Computed values

- PbSnGeCl$_{6}$ in P4$_{2}$nm: r2SCAN+rVV10 convex hull distance ΔE$_{hull}$ 90 meV/atom, atomisation energy per atom 3.18 eV/atom, calculated density 3.77 g/cm^3, energy of formation including the spin-orbit interaction -1.086 eV/atom
- Sc$_{6}$MgAg$_{5}$ in Immm: r2SCAN closest Sc–Ag contact distance 2.89 Å, closest Sc–Mg contact distance 3.02 Å
- RaMnOsO6 in C2: r2SCAN+U shifted to the HSE06 gap n(0) 2.47, high-frequency relative permittivity 6.10, real refractive index (589 nm) 1.87, birefringence in the long-wavelength limit 0.454, Δn(589 nm) 0.840, photon energy at which the direct absorption coefficient reaches 1 μm⁻¹ 1.59 eV
- MgGa2F6 in C2/c: r2SCAN average net Bader charge per Mg atom 1.80 e, average net Bader charge per Ga atom 1.52 e, average net Bader charge per F atom -0.81 e
- Zr2Ni2Sn in P42/mnm: r2SCAN unscreened Drude plasma energy 2.44 eV, lowest principal unscreened plasma frequency 2.20 eV, energy of the lowest plasmon mode 16.32 eV, solar energy absorption of an opaque layer 43 %, luminous transmittance of a 10 nm thick film 19 %, width of the hyperbolic frequency range 0.00 eV
- Zr$_{6}$FeP$_{2}$ in P$\bar{6}$2m: r2SCAN formation energy from the elements -0.77 eV/atom
- Sc$_{3}$PdAuIn$_{3}$ in P$\bar{6}$: r2SCAN N(E$_{F}$) including spin-orbit coupling 0.57 per eV per atom
- TiFePt$_{2}$ in I4/mmm: r2SCAN site-resolved magnetic moment (Ti) -0.45 Bohr magnetons, site-resolved magnetic moment (Fe) 3.04 Bohr magnetons, site-resolved magnetic moment (Pt) 0.16 Bohr magnetons